{"compound": "Sn3Sb2Se6", "space_group": "P-31m, trigonal", "method": "r2SCAN", "a [Å]": 7.078, "lattice parameter c [Å]": 7.346}